* isolated slab with 6 metal-atom layers built from bulk P42/nmc HfO₂ in the (101) orientation, indexed to lattice parameters 3.6, 3.6 and 5.2 Å, clean slab, each 45 Å² surface cell containing 1 O vacancy and 2 Gd on second-cation-layer Hf sites: r²SCAN+rVV10 (remark: not checked against measurements; the doped film is only metastable) mean change on doping in the bond vectors of cation layer 1, counted from the face near the dopants 0.52 Å, mean change on doping in the bond vectors of cation layer 2, counted from the face near the dopants 0.34 Å, mean change on doping in the bond vectors of cation layer 3, counted from the face near the dopants 0.13 Å, mean change on doping in the bond vectors of cation layer 4, counted from the face near the dopants 0.06 Å, mean change on doping in the bond vectors of cation layer 5, counted from the face near the dopants 0.03 Å, mean change on doping in the bond vectors of cation layer 6, counted from the face near the dopants 0.02 Å
* free-standing (1̄11) slab of monoclinic (P21/c) ZrO₂ with 6 cation layers, clean surfaces, 1 substitutional La_Zr and 1 H interstitial in a 44 Å² lateral cell, dopants in the outermost cation layer: r²SCAN+rVV10 (remark: not checked against measurements) mean change on doping in the bond vectors of cation layer 1, counted from the face near the dopants 0.29 Å, mean change on doping in the bond vectors of cation layer 2, counted from the face near the dopants 0.08 Å, mean change on doping in the bond vectors of cation layer 3, counted from the face near the dopants 0.02 Å, mean change on doping in the bond vectors of cation layer 4, counted from the face near the dopants 0.01 Å, mean change on doping in the bond vectors of cation layer 5, counted from the face near the dopants 0.00 Å, mean change on doping in the bond vectors of cation layer 6, counted from the face near the dopants 0.00 Å
* free-standing (111) slab of polar orthorhombic (Pca21) HfO₂ with 6 cation layers, c-polarized, +P face with 1 extra OH⁻ and −P face with 1 extra H⁺, doped 2 Al for Hf with 1 O vacancy per 45 Å² cell, dopants central: r²SCAN+rVV10 (remark: not checked against measurements; the doped film is only metastable) mean change on doping in the bond vectors of cation layer 1, counted from the polarization's positive face 0.02 Å, mean change on doping in the bond vectors of cation layer 2, counted from the polarization's positive face 0.08 Å, mean change on doping in the bond vectors of cation layer 3, counted from the polarization's positive face 0.56 Å, mean change on doping in the bond vectors of cation layer 4, counted from the polarization's positive face 0.53 Å, mean change on doping in the bond vectors of cation layer 5, counted from the polarization's positive face 0.26 Å, mean change on doping in the bond vectors of cation layer 6, counted from the polarization's positive face 0.08 Å
* free-standing (1̄11) slab of monoclinic (P21/c) HfO₂ with 6 cation layers, bare, doped with 1 Y for Hf and 1 interstitial H per 44 Å² cell, dopants in the middle layers: r²SCAN+rVV10 (remark: not checked against measurements) mean doping-induced bond-vector change in cation layer 1 from the surface, averaged over both faces 0.01 Å, mean doping-induced bond-vector change in cation layer 2 from the surface, averaged over both faces 0.04 Å, mean doping-induced bond-vector change in cation layer 3 from the surface, averaged over both faces 0.09 Å
* a free-standing (001) film of 6 cation layers cut from monoclinic (P21/c) ZrO2, 2×1 cell, bare, doped with 1 Ti for Zr per 54 Å² cell, dopants in the outermost cation layer: r²SCAN+rVV10 (remark: not checked against measurements) mean change on doping in the bond vectors of cation layer 1, counted from the face near the dopants 0.12 Å, mean change on doping in the bond vectors of cation layer 2, counted from the face near the dopants 0.05 Å, mean change on doping in the bond vectors of cation layer 3, counted from the face near the dopants 0.02 Å, mean change on doping in the bond vectors of cation layer 4, counted from the face near the dopants 0.01 Å, mean change on doping in the bond vectors of cation layer 5, counted from the face near the dopants 0.00 Å, mean change on doping in the bond vectors of cation layer 6, counted from the face near the dopants 0.00 Å
* free-standing (111) slab of monoclinic (P21/c) Hf₀.₅Zr₀.₅O₂ with 6 cation layers, Hf and Zr in alternate planes, bare, doped with 1 Ti for Hf per 49 Å² cell, dopants in the second cation layer: r²SCAN+rVV10 (remark: not checked against measurements) mean change on doping in the bond vectors of cation layer 1, counted from the face near the dopants 0.06 Å, mean change on doping in the bond vectors of cation layer 2, counted from the face near the dopants 0.09 Å, mean change on doping in the bond vectors of cation layer 3, counted from the face near the dopants 0.04 Å, mean change on doping in the bond vectors of cation layer 4, counted from the face near the dopants 0.01 Å, mean change on doping in the bond vectors of cation layer 5, counted from the face near the dopants 0.00 Å, mean change on doping in the bond vectors of cation layer 6, counted from the face near the dopants 0.00 Å
* slab model of the antipolar orthorhombic Pbca Hf₀.₅Zr₀.₅O₂ (001) surface (free-standing, 6 cation layers), hkl w.r.t. the 10.0 × 5.2 × 5.1 Å cell, planes alternately Hf and Zr, clean surfaces, 2 Y_Hf and 1 V_O in a 53 Å² lateral cell, dopants at the film centre: r²SCAN+rVV10 (remark: not checked against measurements) mean doping-induced bond-vector change in cation layer 1 from the surface, averaged over both faces 0.22 Å, mean doping-induced bond-vector change in cation layer 2 from the surface, averaged over both faces 0.20 Å, mean doping-induced bond-vector change in cation layer 3 from the surface, averaged over both faces 0.28 Å
* substrate-free SnO₂ film (tetragonal rutile, P42/mnm) with (110) orientation and 6 layers of cations, 2×1 supercell, non-passivated, 2 N_O and 1 V_O in each 43 Å² cell, dopants placed in the second cation layer: r²SCAN+rVV10 (remark: not checked against measurements) mean change on doping in the bond vectors of cation layer 1, counted from the face near the dopants 0.23 Å, mean change on doping in the bond vectors of cation layer 2, counted from the face near the dopants 0.51 Å, mean change on doping in the bond vectors of cation layer 3, counted from the face near the dopants 0.05 Å, mean change on doping in the bond vectors of cation layer 4, counted from the face near the dopants 0.01 Å, mean change on doping in the bond vectors of cation layer 5, counted from the face near the dopants 0.01 Å, mean change on doping in the bond vectors of cation layer 6, counted from the face near the dopants 0.01 Å